{"formula": "YBi2O4F", "sg": "P4/mmm", "case": "electrons", "xc": "HSE06+SOC", "thermoelectric power at 600 K and a carrier density of 1e+18 cm⁻³ [μV K⁻¹]": -434, "thermoelectric power at 600 K and a carrier density of 1e+19 cm⁻³ [μV K⁻¹]": -242, "thermoelectric power at 600 K and a carrier density of 1e+20 cm⁻³ [μV K⁻¹]": -87}
{"formula": "Zn2Ga2O5", "sg": "R3m", "case": "holes", "xc": "r2SCAN+SOC", "thermoelectric power at 600 K and a carrier density of 1e+18 cm⁻³ [μV K⁻¹]": 779, "thermoelectric power at 600 K and a carrier density of 1e+19 cm⁻³ [μV K⁻¹]": 581, "thermoelectric power at 600 K and a carrier density of 1e+20 cm⁻³ [μV K⁻¹]": 383, "thermoelectric power at 600 K and a carrier density of 1e+21 cm⁻³ [μV K⁻¹]": 188}
{"formula": "As2BiO8Y", "sg": "I-4m2, #119", "case": "holes", "xc": "r2SCAN+SOC", "thermoelectric power at 600 K and a carrier density of 1e+18 cm⁻³ [μV K⁻¹]": 659, "thermoelectric power at 600 K and a carrier density of 1e+19 cm⁻³ [μV K⁻¹]": 461, "thermoelectric power at 600 K and a carrier density of 1e+20 cm⁻³ [μV K⁻¹]": 266, "thermoelectric power at 600 K and a carrier density of 1e+21 cm⁻³ [μV K⁻¹]": 88}
{"formula": "cubic F3PbRb", "case": "electron carriers", "xc": "r2SCAN+SOC", "thermoelectric power at 600 K and a carrier density of 1e+18 cm⁻³ [μV K⁻¹]": -476, "thermoelectric power at 600 K and a carrier density of 1e+19 cm⁻³ [μV K⁻¹]": -281, "thermoelectric power at 600 K and a carrier density of 1e+20 cm⁻³ [μV K⁻¹]": -116}
{"formula": "antiperovskite OPbSr3", "sg": "Pm-3m, #221", "case": "electron carriers", "xc": "r2SCAN+SOC", "remark": "The undoped crystal's own electrons and holes change the coefficient by 10 μV/K or more up to 10¹⁹ per cm³ at 300 K, up to 10²⁰ at 600 K and up to 10²⁰ at 900 K, and the second set's often at heavier doping and lower temperature too. Those values, of which some even have their sign reversed, hang on the gap, and on giving electrons and holes the same relaxation time. r2SCAN usually makes a gap too narrow. HSE06 gives these bands a gap of 0.02 eV", "thermoelectric power at 600 K and a carrier density of 1e+18 cm⁻³ [μV K⁻¹]": 23, "thermoelectric power at 600 K and a carrier density of 1e+19 cm⁻³ [μV K⁻¹]": -39, "thermoelectric power at 600 K and a carrier density of 1e+20 cm⁻³ [μV K⁻¹]": -114, "thermoelectric power at 600 K and a carrier density of 1e+21 cm⁻³ [μV K⁻¹]": -46}
{"formula": "O4SnTi", "sg": "I-4m2, #119", "case": "holes", "xc": "HSE06+SOC", "thermoelectric power at 600 K and a carrier density of 1e+18 cm⁻³ [μV K⁻¹]": 808, "thermoelectric power at 600 K and a carrier density of 1e+19 cm⁻³ [μV K⁻¹]": 610, "thermoelectric power at 600 K and a carrier density of 1e+20 cm⁻³ [μV K⁻¹]": 412, "thermoelectric power at 600 K and a carrier density of 1e+21 cm⁻³ [μV K⁻¹]": 216}
{"formula": "CaO10S3", "sg": "P21/c, #14", "case": "electron carriers", "xc": "r2SCAN+SOC", "thermoelectric power at 600 K and a carrier density of 1e+18 cm⁻³ [μV K⁻¹]": -579, "thermoelectric power at 600 K and a carrier density of 1e+19 cm⁻³ [μV K⁻¹]": -382, "thermoelectric power at 600 K and a carrier density of 1e+20 cm⁻³ [μV K⁻¹]": -192, "thermoelectric power at 600 K and a carrier density of 1e+21 cm⁻³ [μV K⁻¹]": -37}
{"formula": "Ba2S3", "sg": "I41md, #109", "case": "holes", "xc": "HSE06+SOC", "thermoelectric power at 600 K and a carrier density of 1e+18 cm⁻³ [μV K⁻¹]": 692, "thermoelectric power at 600 K and a carrier density of 1e+19 cm⁻³ [μV K⁻¹]": 494, "thermoelectric power at 600 K and a carrier density of 1e+20 cm⁻³ [μV K⁻¹]": 296, "thermoelectric power at 600 K and a carrier density of 1e+21 cm⁻³ [μV K⁻¹]": 102}
{"formula": "MgCdTe2", "sg": "Pmc21", "case": "holes", "xc": "HSE06+SOC", "thermoelectric power at 600 K and a carrier density of 1e+18 cm⁻³ [μV K⁻¹]": 602, "thermoelectric power at 600 K and a carrier density of 1e+19 cm⁻³ [μV K⁻¹]": 405, "thermoelectric power at 600 K and a carrier density of 1e+20 cm⁻³ [μV K⁻¹]": 216, "thermoelectric power at 600 K and a carrier density of 1e+21 cm⁻³ [μV K⁻¹]": 69}
{"formula": "Pr2Ti2O5S2", "sg": "I4/mmm", "case": "holes", "xc": "r2SCAN+SOC", "remark": "The undoped crystal's own electrons and holes change the coefficient by 10 μV/K or more up to 10¹⁸ per cm³ at 900 K, and the second set's often at heavier doping and lower temperature too. Those values hang on the gap, and on giving electrons and holes the same relaxation time. r2SCAN usually makes a gap too narrow. In the DFT code and without spin-orbit coupling, HSE06 gives these bands a gap of 2.05 eV", "thermoelectric power at 600 K and a carrier density of 1e+18 cm⁻³ [μV K⁻¹]": 574, "thermoelectric power at 600 K and a carrier density of 1e+19 cm⁻³ [μV K⁻¹]": 377, "thermoelectric power at 600 K and a carrier density of 1e+20 cm⁻³ [μV K⁻¹]": 192, "thermoelectric power at 600 K and a carrier density of 1e+21 cm⁻³ [μV K⁻¹]": 99}
{"formula": "AgZnPS4", "sg": "I-4", "case": "holes", "xc": "r2SCAN+SOC", "thermoelectric power at 600 K and a carrier density of 1e+18 cm⁻³ [μV K⁻¹]": 730, "thermoelectric power at 600 K and a carrier density of 1e+19 cm⁻³ [μV K⁻¹]": 532, "thermoelectric power at 600 K and a carrier density of 1e+20 cm⁻³ [μV K⁻¹]": 338, "thermoelectric power at 600 K and a carrier density of 1e+21 cm⁻³ [μV K⁻¹]": 168}
{"formula": "AgCuGaInTe4", "sg": "I-4, #82", "case": "holes", "xc": "r2SCAN+SOC", "remark": "The undoped crystal's own electrons and holes change the coefficient by 10 μV/K or more up to 10¹⁸ per cm³ at 600 K and up to 10¹⁹ at 900 K, and the second set's often at heavier doping and lower temperature too. Those values, of which some even have their sign reversed, hang on the gap, and on giving electrons and holes the same relaxation time. r2SCAN usually makes a gap too narrow. HSE06 gives these bands a gap of 0.90 eV", "thermoelectric power at 600 K and a carrier density of 1e+18 cm⁻³ [μV K⁻¹]": 466, "thermoelectric power at 600 K and a carrier density of 1e+19 cm⁻³ [μV K⁻¹]": 344, "thermoelectric power at 600 K and a carrier density of 1e+20 cm⁻³ [μV K⁻¹]": 169, "thermoelectric power at 600 K and a carrier density of 1e+21 cm⁻³ [μV K⁻¹]": 65}
{"formula": "S3SbSc", "sg": "P21/m, #11", "case": "electron carriers", "xc": "r2SCAN+SOC", "remark": "The undoped crystal's own electrons and holes change the coefficient by 10 μV/K or more up to 10¹⁸ per cm³ at 900 K, and the second set's often at heavier doping and lower temperature too. Those values hang on the gap, and on giving electrons and holes the same relaxation time. r2SCAN usually makes a gap too narrow. HSE06 gives these bands a gap of 1.31 eV", "thermoelectric power at 600 K and a carrier density of 1e+18 cm⁻³ [μV K⁻¹]": -599, "thermoelectric power at 600 K and a carrier density of 1e+19 cm⁻³ [μV K⁻¹]": -401, "thermoelectric power at 600 K and a carrier density of 1e+20 cm⁻³ [μV K⁻¹]": -209, "thermoelectric power at 600 K and a carrier density of 1e+21 cm⁻³ [μV K⁻¹]": -48}
{"formula": "Na2C6O4Br2·4H2O", "sg": "P-1, #2", "case": "electron carriers", "xc": "r2SCAN+SOC", "remark": "The undoped crystal's own electrons and holes change the coefficient by 10 μV/K or more up to 10¹⁸ per cm³ at 900 K, and the second set's often at heavier doping and lower temperature too. Those values hang on the gap, and on giving electrons and holes the same relaxation time. r2SCAN usually makes a gap too narrow. HSE06 gives these bands a gap of 2.34 eV; The electrons are so heavy that they may hop rather than move in bands, which the calculation assumes", "thermoelectric power at 600 K and a carrier density of 1e+18 cm⁻³ [μV K⁻¹]": -732, "thermoelectric power at 600 K and a carrier density of 1e+19 cm⁻³ [μV K⁻¹]": -534, "thermoelectric power at 600 K and a carrier density of 1e+20 cm⁻³ [μV K⁻¹]": -335, "thermoelectric power at 600 K and a carrier density of 1e+21 cm⁻³ [μV K⁻¹]": -127}
{"formula": "Cu2SiS3", "sg": "Imm2", "case": "holes", "xc": "r2SCAN+SOC", "remark": "The undoped crystal's own electrons and holes change the coefficient by 10 μV/K or more up to 10¹⁹ per cm³ at 600 K and up to 10²⁰ at 900 K, and the second set's often at heavier doping and lower temperature too. Those values, of which some even have their sign reversed, hang on the gap, and on giving electrons and holes the same relaxation time. r2SCAN usually makes a gap too narrow. HSE06 gives these bands a gap of 1.14 eV", "thermoelectric power at 600 K and a carrier density of 1e+18 cm⁻³ [μV K⁻¹]": -94, "thermoelectric power at 600 K and a carrier density of 1e+19 cm⁻³ [μV K⁻¹]": 322, "thermoelectric power at 600 K and a carrier density of 1e+20 cm⁻³ [μV K⁻¹]": 255, "thermoelectric power at 600 K and a carrier density of 1e+21 cm⁻³ [μV K⁻¹]": 75}
{"formula": "Be2S3Zn", "sg": "Fdd2, #43", "case": "holes", "xc": "HSE06+SOC", "thermoelectric power at 600 K and a carrier density of 1e+18 cm⁻³ [μV K⁻¹]": 670, "thermoelectric power at 600 K and a carrier density of 1e+19 cm⁻³ [μV K⁻¹]": 473, "thermoelectric power at 600 K and a carrier density of 1e+20 cm⁻³ [μV K⁻¹]": 281, "thermoelectric power at 600 K and a carrier density of 1e+21 cm⁻³ [μV K⁻¹]": 117}